Computed values

According to ωB97M-V/SMD//B3LYP-D4 with 12 explicit outer waters, the aqueous half-reaction [Sn(OH)(H2O)5]³⁺ + 2 e⁻ ⇌ [Sn(OH)(H2O)3]⁺ + 2 H2O (remark: the method's mean absolute error on like measurements is 0.19 V) has a standard electrode potential vs SHE of 0.17 V.
At the LC-ωPBE-D3(BJ)/SMD//B3LYP-D4 with no outer waters and a literature proton hydration energy level, the aqueous half-reaction [VF3(H2O)3] + e⁻ ⇌ [VF3(H2O)3]⁻ (remark: the same calculation in ωB97M-V/SMD missed its lab check; the method's mean absolute error on like measurements is 0.44 V) shows a standard electrode potential vs SHE of -1.43 V.
At the PBE0-D3(BJ)/SMD//B3LYP-D4 with no outer waters level, the aqueous half-reaction [WO2(OH)2(H2O)2] + H⁺ + e⁻ ⇌ [WO(OH)3(H2O)2] (remark: the same calculation in ωB97M-V/SMD missed its lab check; the method's mean absolute error on like measurements is 0.38 V) shows a standard electrode potential vs SHE of -0.60 V.
According to ωB97M-V/SMD//B3LYP-D4 with 12 explicit outer waters plus a DLPNO-CCSD(T) correction found without them, the aqueous half-reaction [SnF4(OH)2]²⁻ + 2 H⁺ + 2 e⁻ ⇌ [SnF4]²⁻ + 2 H2O (remark: the method's mean absolute error on like measurements is 0.09 V) has a standard electrode potential vs SHE of -0.04 V.
According to LC-ωPBE-D3(BJ)/SMD//B3LYP-D4 with no outer waters and a literature proton hydration energy, the aqueous half-reaction [MoO2F3(OH)]²⁻ + e⁻ ⇌ [MoO2F3(OH)]³⁻ (remark: the same calculation in ωB97M-V/SMD missed its lab check; the method's mean absolute error on like measurements is 0.44 V) has a standard electrode potential vs SHE of -1.20 V.
According to ωB97M-V/SMD//B3LYP-D4 with no outer waters, the aqueous half-reaction [Ge(OH)4] + 2 H⁺ + 2 e⁻ ⇌ [Ge(OH)2(H2O)] + H2O (remark: this method missed its lab check; the method's mean absolute error on like measurements is 0.49 V) has a standard electrode potential vs SHE of -0.28 V.
At the ωB97M-V/C-PCM//B3LYP-D4 with no outer waters and a literature proton hydration energy level, the aqueous half-reaction [Mn(OH)3(H2O)3] + e⁻ ⇌ [Mn(OH)3(H2O)]⁻ + 2 H2O (remark: the same calculation in ωB97M-V/SMD missed its lab check) shows a standard electrode potential vs SHE of -0.12 V.
At the PBE0-D3(BJ)/SMD//B3LYP-D4 with 12 explicit outer waters level, the aqueous half-reaction [CoCl(H2O)5]²⁺ + e⁻ ⇌ [CoCl(H2O)5]⁺ (remark: the method's mean absolute error on like measurements is 0.19 V) shows a standard electrode potential vs SHE of 2.09 V.
At the PBE0-D3(BJ)/SMD//B3LYP-D4 with 12 explicit outer waters level, the aqueous half-reaction [Fe(C3H4N2)(H2O)5]³⁺ + e⁻ ⇌ [Fe(C3H4N2)(H2O)5]²⁺ (ligand, in any protonation state: imidazole) (remark: the method's mean absolute error on like measurements is 0.19 V) shows a standard electrode potential vs SHE of 0.92 V.
According to r2SCAN-D4/SMD//B3LYP-D4 with 12 explicit outer waters, the aqueous half-reaction [Cu(C2H2O2S)(H2O)3] + e⁻ ⇌ [Cu(C2H2O2S)(H2O)2]⁻ + H2O (ligand, in any protonation state: thioglycolate) (remark: the method's mean absolute error on like measurements is 0.30 V) has a standard electrode potential vs SHE of -0.17 V.
At the PBE0-D3(BJ)/SMD//B3LYP-D4 with no outer waters level, the aqueous half-reaction [Ir(OH)5(H2O)]⁻ + H⁺ + e⁻ ⇌ [Ir(OH)4(H2O)2]⁻ (remark: the same calculation in ωB97M-V/SMD missed its lab check; the method's mean absolute error on like measurements is 0.38 V) shows a standard electrode potential vs SHE of 0.15 V.
At the ωB97M-V/C-PCM//B3LYP-D4 with no outer waters and a literature proton hydration energy level, the aqueous half-reaction [Co(HO2)(H2O)5]²⁺ + e⁻ ⇌ [Co(HO2)(H2O)5]⁺ (ligand, in any protonation state: peroxide) (remark: the same calculation in ωB97M-V/SMD missed its lab check; a ligand is largely a radical, so the oxidation state is only formal) shows a standard electrode potential vs SHE of 1.37 V.
According to r2SCAN-D4/SMD//B3LYP-D4 with 12 explicit outer waters, the aqueous half-reaction [Co(C2H3N3)(H2O)5]³⁺ + e⁻ ⇌ [Co(C2H3N3)(H2O)5]²⁺ (ligand, in any protonation state: 1,2,4-triazole) (remark: the method's mean absolute error on like measurements is 0.30 V) has a standard electrode potential vs SHE of 0.88 V.
According to DLPNO-CCSD(T)/CBS//B3LYP-D4 plus ωB97M-V/SMD solvation with no outer waters, the aqueous half-reaction [Pt(OH)4(H2O)2] + 2 H⁺ + 2 e⁻ ⇌ [Pt(OH)2(H2O)2] + 2 H2O (remark: the same calculation in ωB97M-V/SMD missed its lab check; the method's mean absolute error on like measurements is 0.29 V) has a standard electrode potential vs SHE of 1.04 V.
At the LC-ωPBE-D3(BJ)/SMD//B3LYP-D4 with no outer waters level, the aqueous half-reaction [Pd(OH)4(H2O)2] + 2 H⁺ + 2 e⁻ ⇌ [Pd(OH)2(H2O)2] + 2 H2O (remark: the same calculation in ωB97M-V/SMD missed its lab check; the method's mean absolute error on like measurements is 0.44 V) shows a standard electrode potential vs SHE of 1.71 V.
At the ωB97M-V/SMD//B3LYP-D4 with no outer waters level, the aqueous half-reaction [Sn(HPO4)(OH)4(H2O)]²⁻ + 2 H⁺ + 2 e⁻ ⇌ [Sn(HPO4)(OH)2]²⁻ + 3 H2O (ligand, in any protonation state: phosphate) (remark: this method missed its lab check; the method's mean absolute error on like measurements is 0.49 V) shows a standard electrode potential vs SHE of 0.17 V.
According to PBE0-D3(BJ)/SMD//B3LYP-D4 with no outer waters, the aqueous half-reaction [Ce(OH)(H2O)7]³⁺ + H⁺ + e⁻ ⇌ [Ce(H2O)8]³⁺ (remark: the same calculation in ωB97M-V/SMD missed its lab check; the method's mean absolute error on like measurements is 0.38 V) has a standard electrode potential vs SHE of 2.22 V.
At the r2SCAN-D4/SMD//B3LYP-D4 with no outer waters level, the aqueous half-reaction [VO2Cl2]⁻ + H2O + H⁺ + e⁻ ⇌ [VOCl2(OH)(H2O)]⁻ (remark: the same calculation in ωB97M-V/SMD missed its lab check; the method's mean absolute error on like measurements is 0.26 V) shows a standard electrode potential vs SHE of 0.15 V.
At the LC-ωPBE-D3(BJ)/SMD//B3LYP-D4 with no outer waters and a literature proton hydration energy level, the aqueous half-reaction [Sn(C6H4O2)(OH)2(H2O)2] + 2 e⁻ ⇌ [Sn(C6H4O2)(OH)2]²⁻ + 2 H2O (ligand, in any protonation state: catecholate) (remark: the same calculation in ωB97M-V/SMD missed its lab check; the method's mean absolute error on like measurements is 0.44 V) shows a standard electrode potential vs SHE of -0.64 V.
At the ωB97M-V/SMD//B3LYP-D4 with no outer waters level, the aqueous half-reaction [MoF(OH)3(H2O)2] + H⁺ + e⁻ ⇌ [MoF(OH)2(H2O)3] (remark: this method missed its lab check; the method's mean absolute error on like measurements is 0.49 V) shows a standard electrode potential vs SHE of -0.26 V.
According to ωB97M-V/C-PCM//B3LYP-D4 with no outer waters, the aqueous half-reaction [MoOF4(OH)]⁻ + H⁺ + e⁻ ⇌ [MoOF4(H2O)]⁻ (remark: the same calculation in ωB97M-V/SMD missed its lab check) has a standard electrode potential vs SHE of 0.96 V.
According to r2SCAN-D4/SMD//B3LYP-D4 with 12 explicit outer waters, the 2H⁺/2e⁻ reduction of [TeO(OH)5]⁻ to [TeO2(OH)(H2O)]⁻ and 2 H2O in water (remark: the method's mean absolute error on like measurements is 0.30 V) has a standard electrode potential vs SHE of 0.83 V.
At the LC-ωPBE-D3(BJ)/SMD//B3LYP-D4 with no outer waters level, the aqueous half-reaction [RuF2(OH)3(H2O)]⁻ + H⁺ + e⁻ ⇌ [RuF2(OH)2(H2O)2]⁻ (remark: the same calculation in ωB97M-V/SMD missed its lab check; the method's mean absolute error on like measurements is 0.44 V) shows a standard electrode potential vs SHE of 0.34 V.
According to ωB97M-V/SMD//B3LYP-D4 with no outer waters and a literature proton hydration energy, the aqueous half-reaction [Cu(OH)2(H2O)3] + e⁻ ⇌ [Cu(OH)2]⁻ + 3 H2O (remark: this method missed its lab check; the method's mean absolute error on like measurements is 0.49 V) has a standard electrode potential vs SHE of 0.51 V.